perovskite BaZrO3 with 2 Sn for Zr in 8 formula units, one quasi-random cell, stress-free, space group Cmcm, pseudocubic axes a ≤ b ≤ c by DFT (LDA) (remark: the same calculation in PBEsol on the r2SCAN+rVV10 structure missed its lab check) → ε$_{∞}$ along a 4.82, high-frequency dielectric constant along b 4.82, c-axis electronic dielectric constant 4.80
perovskite CaTiO$_{3}$:K with 2 K on Ca sites and 1 O vacancy in a 8-formula-unit supercell, lowest arrangement found, stress-free, space group Pm, pseudocubic axes a ≤ b ≤ c by DFT-PBEsol (remark: the same calculation in PBEsol on the r2SCAN+rVV10 structure missed its lab check) → ε$_{∞}$ along a 5.92, high-frequency dielectric constant along b 6.02, c-axis electronic dielectric constant 5.83